{"formula": "MgSrO4", "sg": "P21/c", "xc": "PBEsol", "formation energy per atom [eV per atom]": -1.86}
{"formula": "tetragonal InTe", "case": "(100) facet, film thickness 12.9 Å", "xc": "HSEsol", "electron affinity (EA) [eV]": 4.64}
{"formula": "HfSeTe", "sg": "P3m1", "case": "atomically thin sheet, 1-layer slab", "xc": "PBE+D3(BJ)", "formation energy per atom [eV per atom]": -0.95}
{"formula": "orthorhombic ZnSiN2", "sg": "Pna21", "case": "(100) facet, film thickness 13.1 Å", "xc": "HSE06@PBE", "theoretical E_gap [eV]": 3.53}
{"formula": "Si2GeN4", "sg": "P1", "case": "neutral missing N atom (V_N) (site 8 of 16), 28-atom supercell, referenced to the pure elements", "xc": "PBE", "formation energy [eV]": 4.15}
{"formula": "cristobalite-type BAsO4", "sg": "I-4", "case": "neutral antisite B on the As sublattice (B_As), periodic cell with 30 atoms", "xc": "r2SCAN", "theoretical maximum gap around the Fermi energy [eV]": 3.850, "theoretical energy separation between the highest filled and lowest empty states [eV]": 1.344}
{"formula": "MgZnO2", "sg": "P3m1", "case": "(11-20) surface, 9.8 Å film", "xc": "PET-OMat-S (machine-learned potential)", "surface energy σ [J m-2]": 1.13}
{"formula": "NbZrHfN3", "sg": "P3m1", "case": "(11-20) facet, film thickness 6.4 Å", "xc": "PBE", "workfunction [eV]": 3.14}
{"formula": "Bi4NaO6I", "sg": "P6/mmm", "xc": "SevenNet-0 (machine-learned potential)", "V/N [Å³ per atom]": 25.6}
{"formula": "alpha-AlF3", "case": "neutral missing F atom (V_F), periodic cell with 32 atoms", "xc": "r2SCAN", "total magnetization of the cell [μ_B]": 1, "maximum site-projected spin moment [μ_B]": 0.079}
{"formula": "chalcopyrite InCuS2", "sg": "I-42d", "case": "(110) facet, film thickness 5.9 Å", "experiment": "InCuS2 (I-42d): ionisation energy 5.05 eV", "xc": "PBE", "E_vac − E_VBM [eV]": 5.22}
{"formula": "Fe4CrTi3S8", "sg": "P-3m1", "xc": "RPBE", "remark": "doubtful", "magnetic moment per atom [μB/atom]": 0.78}
{"formula": "Ga2PAs", "sg": "P2", "xc": "PBEsol", "a [Å]": 7.845, "unit-cell edge length b [Å]": 5.544, "cell parameter along the c axis [Å]": 8.769}
{"formula": "GeSi4C", "sg": "Imm2", "case": "(010) facet, film thickness 5.4 Å", "xc": "PBE", "workfunction [eV]": 4.79}
{"formula": "wurtzite ZnTe", "case": "(10-10) facet, film thickness 11.3 Å", "experiment": "ZnTe (F-43m): ionisation energy 5.79 eV", "xc": "RPBE+D3", "E_vac − E_VBM [eV]": 5.12}
{"formula": "Al3AsSb2", "sg": "Imm2", "case": "neutral antisite Sb on the As sublattice (Sb_As), 30-atom supercell, referenced to the pure elements", "xc": "MACE-MPA-0+D3(BJ) (machine-learned potential)", "formation energy [eV]": 0.65}